r2SCAN+SOC gives D022 TaNi3 (No. 139) a near-Fermi-level density of states (DOS, window half-width ≈ 0.2 eV) of 0.368 states/eV per atom and an average Fermi velocity of 4.456 10⁵ m/s. r2SCAN meta-GGA predicts that the lead silicide Pb5Si3 (No. 8) (with the lattice vectors of Sn5Si3) has a near-Fermi-level density of states (DOS, window half-width ≈ 0.2 eV) of 0.094 states/eV per atom. DFT-LDA gives the Zn-Sn-Bi compound ZnSnBi2 (No. 160) a near-Fermi-level density of states (DOS, window half-width ≈ 0.2 eV) of 0.150 states/eV per atom, an average Fermi velocity of 6.121 10⁵ m/s, an isotropic shear modulus μ (Hill approximation) of 16.59 GPa, a Young's modulus E in the Hill approximation of 44.04 GPa, an elastic stiffness c11 of 72.67 GPa and an elastic stiffness c12 of 37.20 GPa. r2SCAN meta-GGA gives Al5N2P2As (R3m) (-1% uniaxial strain along [1-100]) a near-Fermi-level density of states (DOS, window half-width ≈ 0.2 eV) of 0.029 states/eV per atom, a strain energy per atom of 0.643 meV atom⁻¹ and an axial stress under uniaxial loading (tensile positive) of -1.296 GPa. TM predicts that palladium ditelluride (PdTe2) (No. 164) has a near-Fermi-level density of states (DOS, window half-width ≈ 0.2 eV) of 0.482 states/eV per atom and an average Fermi velocity of 6.489 10⁵ m/s. HSE12s+SOC predicts that the lanthanum indium aluminum germanide LaInAlGe2 (No. 156) (with the lattice vectors of SrInAlGe2) has a near-Fermi-level density of states (DOS, window half-width ≈ 0.2 eV) of 0.418 states/eV per atom. DFT (PBEsol) gives the Mg-Sc-In compound MgSc2In (No. 63) a near-Fermi-level density of states (DOS, window half-width ≈ 0.2 eV) of 0.793 states/eV per atom, an isotropic shear modulus μ (Hill approximation) of 35.86 GPa, a Young's modulus E in the Hill approximation of 90.77 GPa, a ν (Hill average) of 0.266, a longitudinal sound speed in the polycrystalline material of 5.072 km/s and a polycrystalline transverse sound velocity of 2.864 km/s. r2SCAN meta-GGA gives Hf3V2CN4 (No. 156) a near-Fermi-level density of states (DOS, window half-width ≈ 0.2 eV) of 0.329 states/eV per atom, a spin polarisation of the electronic states near the Fermi level of 4.77 % and a largest on-site spin moment of 0.528 Bohr magnetons. HSE12s gives the Y-Mg-Al compound Y2MgAl (No. 123) (with the lattice vectors of Y2ZnAl) a near-Fermi-level density of states (DOS, window half-width ≈ 0.2 eV) of 0.483 states/eV per atom and an average Fermi velocity of 3.946 10⁵ m/s. DFT (PBEsol) gives rock-salt titanium monocarbide (No. 225) (under uniaxial strain of +2% in the [111] direction, other dimensions fixed) a near-Fermi-level density of states (DOS, window half-width ≈ 0.2 eV) of 0.153 states/eV per atom, an average Fermi velocity of 5.428 10⁵ m/s, a strain energy per atom of 5.849 meV atom⁻¹ and an axial stress under uniaxial loading (tensile positive) of 9.507 GPa. HSE06 hybrid DFT gives V4InSiC2 (No. 187) (with the lattice vectors of V4InGaC2) a near-Fermi-level density of states (DOS, window half-width ≈ 0.2 eV) of 0.422 states/eV per atom. r2SCAN meta-GGA predicts that the V-Mo compound V5Mo3 (No. 25) (with the lattice vectors of Ti5Mo3) has a near-Fermi-level density of states (DOS, window half-width ≈ 0.2 eV) of 1.343 states/eV per atom.